r²SCAN+rVV10 predicts that an MFM capacitor at V = 0 (film: Pca21 Hf0.5Zr0.5O2 (001), both electrodes: TaN (111) with Ta termination) (8 cation planes thick, ordered alloy, rock-salt TaN strained to fit the film, abrupt single-domain model, polarization counted from cubic fluorite, with 1 O added for each outermost cation at its top interface, polarized toward the top interface, planes counted from the interface that the polarization points away from) (remark: not checked against measurements; an electrode reconstructed) has an out-of-plane polar offset Δz(cation–anion) at cation plane 8 of 0.16 Å.